DFT results

An O atom (bonded to 2 Ga and 1 Zn at 1.81 to 1.95 Å) in a-InGaZnO (In:Ga:Zn = 4:2:3) (defect-free, quenched sample 1) was studied in HSE06 on r²SCAN geometries (remark: such values missed their lab check; a learned potential made the glass), where its nuclear quadrupole coupling constant C_Q of ¹⁷O equals 4.45 MHz.
An O atom (bonded to 2 In and 1 Zn; 2.73 Å from the defect) at interstitial H (charge -1; as H on metal; nearest metals Zn at 1.6 Å, Zn at 2.6 Å, Ga at 2.7 Å, Zn at 3.1 Å and In at 3.1 Å) in amorphous InGaZnO4 of low density (5.24 g/cm³) was studied in LAK on r²SCAN geometries (remark: such values missed their lab check; a learned potential made the glass; usually not the lowest form at this charge), where its nuclear quadrupole coupling constant C_Q of ¹⁷O equals 5.13 MHz.
An O atom (bonded to 2 In and 1 Ga; 2.97 Å from the defect) at an O vacancy holding one H (charge -1; as H on metal; the missing O was bonded to 1 In, 1 Ga and 2 Zn; nearest metals Zn at 1.9 Å, Zn at 1.9 Å, In at 2.5 Å, Ga at 2.9 Å and In at 3.4 Å) in amorphous In-Ga-Zn oxide (In:Ga:Zn = 1:1:2) was studied in HSE06 on r²SCAN geometries (remark: such values missed their lab check; a learned potential made the glass; it may ionize in a larger cell; metals trap two of the electrons, and in HSE06 such forms are almost never as stable as charge +1; includes a lasting rearrangement of the glass), where its nuclear quadrupole coupling constant C_Q of ¹⁷O equals 5.28 MHz.
Within LAK on r²SCAN geometries, an O atom (of a hydroxyl; neighbours Zn at 2.00 Å (which has 3 O), Zn at 2.03 Å (4 O), Zn at 2.08 Å (5 O); H at 1.008 Å; 1.01 Å from the defect) at interstitial H (charge -1; as a hydroxyl; nearest metals Zn at 2.3 Å, Zn at 2.3 Å, Zn at 2.6 Å, Zn at 2.7 Å and Zn at 2.9 Å) in amorphous indium zinc oxide with an atomic In:Zn ratio of 1:5 (remark: such values missed their lab check; a learned potential made the glass; it may ionize in a larger cell; metals trap two of the electrons, and in HSE06 such forms are almost never as stable as charge +1) is found to have a nuclear quadrupole coupling constant C_Q of ¹⁷O of -4.70 MHz and an asymmetry η$_{Q}$ of the quadrupole coupling tensor of 0.43.
Within HSE06 on r²SCAN geometries, an O atom (bonded to 2 In and 2 Zn; 3.61 Å from the defect) at an O vacancy (charge 0; the missing O was bonded to 1 In and 3 Zn; nearest metals Zn at 1.7 Å, In at 1.9 Å, Zn at 2.1 Å, Zn at 2.4 Å and Zn at 3.2 Å) in amorphous indium zinc oxide with an atomic In:Zn ratio of 1:3 (remark: such values missed their lab check; a learned potential made the glass; it may ionize in a larger cell) is found to have a nuclear quadrupole coupling constant C_Q of ¹⁷O of -1.70 MHz.
Within LAK on r²SCAN geometries, an O atom (bonded to 3 In; 3.57 Å from the defect) at interstitial H (charge +1; as a hydroxyl; nearest metals In at 2.5 Å, In at 2.5 Å, In at 2.6 Å, In at 2.7 Å and In at 2.8 Å) in amorphous In2O3 (remark: such values missed their lab check; a learned potential made the glass) is found to have a nuclear quadrupole coupling constant C_Q of ¹⁷O of 4.35 MHz.
An O atom (neighbours Ga at 1.91 Å (which has 5 O), Zn at 1.98 Å (4 O), Zn at 2.06 Å (5 O), In at 2.08 Å (6 O); 3.38 Å from the defect) at an O vacancy (charge 0; the missing O was bonded to 2 In and 1 Zn; nearest metals In at 1.7 Å, Zn at 1.8 Å, In at 1.9 Å, In at 3.3 Å and Zn at 3.3 Å) in amorphous In-Ga-Zn oxide (In:Ga:Zn = 3:1:1) was studied in LAK on r²SCAN geometries (remark: such values missed their lab check; a learned potential made the glass; it may ionize in a larger cell; includes a lasting rearrangement of the glass), where its nuclear quadrupole coupling constant C_Q of ¹⁷O equals 0.90 MHz and its asymmetry η$_{Q}$ of the quadrupole coupling tensor equals 0.46.
Within LAK on r²SCAN geometries, an O atom (bonded to 1 Ga and 3 Zn; to 1 Ga and 2 Zn without the defect; 3.93 Å from the defect) at an O vacancy (charge +2; the missing O was bonded to 4 Zn; nearest metals Zn at 1.9 Å, Zn at 2.4 Å, Zn at 2.7 Å, Zn at 2.8 Å and Ga at 3.1 Å) in amorphous gallium zinc oxide with an atomic Ga:Zn ratio of 1:5 (remark: such values missed their lab check; a learned potential made the glass; includes a lasting rearrangement of the glass; the sign means little, as η is near 1) is found to have a nuclear quadrupole coupling constant C_Q of ¹⁷O of -2.82 MHz.